DFT results

Formula  Space group  Case  Method  Typical distance from Cu to the nearest Cu [Å]  Typical distance from Cu to the nearest Ni [Å]  Typical distance from Cu to the nearest Si [Å]  Typical distance from Ni to the nearest Ni [Å]  Typical distance from Ni to the nearest Si [Å]  Typical distance from Si to the nearest Si [Å]
NiSi₂  Fm-3m  random substitution of silicon by copper, 2.9 per 100 lattice sites, or 4% of the Si sites  PBEsol  3.59  2.45  2.56  3.71  2.31  2.66